First-principles data

[LAK ΔSCF on r²SCAN geometries] a-GaZnO (Ga:Zn = 2:1), defect-free, quenched sample 1 (remark: such values missed their lab check; a learned potential made the glass): shift in mean XPS binding energy difference (O 1s − Ga 2p), referenced to crystalline β-phase Ga2O3 = -0.07 eV, Δ[EB(O 1s) − EB(Zn 2p)] (mean binding energies, relative to crystalline ZnO) = -0.07 eV
[rev-vdW-DF2] Ir on Pt's site beside a vacancy of Se in free-standing monolayer 1T-PtSe2 (remark: depends on the cell's size; not checked against measurements): formation energy when neutral (from fcc Ir, fcc Pt and solid Se) = 2.50 eV
[PBE0-D3(BJ)//ωB97X-D3(BJ)] gas-phase dissociation GeCl2(NHMe2) → GeCl2 + HNMe2 (remark: not checked against measurements): energy required to break the bond at T = 0 K = 1.17 eV
[B3LYP-D4/C-PCM with no outer waters] [Cu(C3H4N2)(OH)(H2O)3]⁺ dissolved in water, square pyramidal, doublet, ligand bound by 1 ring N, protonated at ring N; ligand, in any protonation state: pyrazole: copper–ring nitrogen bond length = 2.000 Å, copper–hydroxide bond length = 1.911 Å, shortest copper–water bond length = 2.061 Å, greatest copper–oxygen bond length to an aqua ligand = 2.339 Å
[r²SCAN+rVV10] rock salt Al0.83Sc0.17N with Gd on 16.7% of the cation sites, stress-free, one quasi-random Al32Sc8Gd8N48 cell: ECN(Al) = 5.3, mean bond length of aluminum atoms = 2.057 Å, ECN(Sc) = 5.7, mean bond length of scandium atoms = 2.194 Å, ECN(Gd) = 5.8, mean bond length of gadolinium atoms = 2.329 Å
[PBEsol ΔSCF on r²SCAN+rVV10 geometries] clean amorphous InGaZnO4 surface, surface Ga atom (bonded to 3 O, and to N of the adsorbate; 1.8 Å below the adsorbate-free surface's top heavy atom; one of 2 alike) beside the adsorbed product of the step Ta(NMe2)5 → Ta(NMe2)4* + NMe2*, coverage 0.86 per nm² (remark: its lab check passed, but had no case like this; one small patch, and a learned potential made the glass; the product may have lower forms): Ga 2p3/2 binding energy shift relative to the substrate peak = -0.19 eV
[optB86b-vdW on r²SCAN geometries] scandium trialuminide (Al3Sc) in Pm-3m, vacancy-mediated migration of Li, on Al's site, paired with a vacancy of Al (remark: not checked against measurements): vacancy–solute binding energy, positive for attraction = -0.11 eV
[ωB97X-D3(BJ)] gaseous SbF3⁻, doublet, anion of: antimony trifluoride: zero-point energy = 0.117 eV